In₅Al₂Sb₇ (indium aluminum antimonide) in P1, No. 1 was studied in PBEsol, where its theoretical HOMO-LUMO energy gap ΔE_HL equals 0.161 eV.

A neutral Ga-on-Sb antisite (Ga_Sb) (site 3 of 6) in Ga₅In₃P₂Sb₆ in Pmm2, No. 25 (cell size N_atoms = 32) was studied in r²SCAN, where its theoretical HOMO-LUMO energy gap ΔE_HL equals 0.000 eV.

A Sb-for-Si substitution (Sb_Si) (site 4 of 4) in silicon(IV) oxide in C2, No. 5 (doped with 5% antimony) was studied in DD-RSH-CAM, where its theoretical HOMO-LUMO energy gap ΔE_HL equals 5.716 eV, its total spin magnetic moment of the cell equals 1 Bohr magnetons and its maximum site-projected spin moment equals 0.236 Bohr magnetons.

Within PBEsol, a neutral Ga-on-Al antisite (Ga_Al) (site 2 of 3) in Al₃Ga₂N₂P₃ in P1, No. 1 (cell size N_atoms = 30) is found to have a theoretical HOMO-LUMO energy gap ΔE_HL of 0.000 eV.

Within HSE06+D3(BJ), a Se-for-O substitution (Se_O) (2-fold site) in CuO₃S in C2/m, No. 12 (1 out of 18) is found to have a theoretical HOMO-LUMO energy gap ΔE_HL of 2.408 eV, a total spin magnetic moment of the cell of 0.000 Bohr magnetons and a maximum site-projected spin moment of 0.737 Bohr magnetons.

Within HSE06, La₂FeSnO₆ (lanthanum iron tin oxide) in R3̄, No. 148 (remark: not the ground state) is found to have a theoretical HOMO-LUMO energy gap ΔE_HL of 2.998 eV and a maximum site-projected spin moment of 3.603 Bohr magnetons.

A Si-for-Ga substitution (Si_Ga) in ordered Ga₀.₅Al₀.₅Sb in Pca2₁, No. 29 (1 out of 8) was studied in HSE06, where its theoretical HOMO-LUMO energy gap ΔE_HL equals 0.000 eV.

A Ge-for-Sb substitution (Ge_Sb) in CeIrSb (cerium iridium antimonide) in Pnma, No. 62 (1 out of 8) was studied in PBEsol, where its theoretical HOMO-LUMO energy gap ΔE_HL equals 0.000 eV.